Calculated properties

We ran r²SCAN on a near-interface Si dangling-bond defect backed by one Si and two O in SiO2 on Si(111) (1.4 Å into the amorphous SiO2 from interface 1, total charge 0, reaction: Si• + HCl → Si-Cl + H) (remark: one path at one site in one model; the released atom ends up bonded, not free; the start was held apart, and is no minimum; more than one step, with one saddle converged; the path dips below its start; not checked against measurements) and found that its forward barrier height is 0.16 eV.
When an O vacancy near the interface of monoclinic HfO2(001) on amorphous SiO2 (2.2 Å into the amorphous SiO2 from interface 1, total charge 0, reaction: among the atoms of Si-Si + HCl, a step that breaks Si-Si and Cl-H and forms Hf-Cl, Hf-O, Si-Cl, Si-O and Si-H) is calculated with HSE06 (remark: one path at one site in one model; a more direct path may be much lower; HSE06 and r2SCAN have different tops; not checked against measurements), the forward barrier height is 1.00 eV and the back-reaction barrier, Eb,rev is 3.16 eV.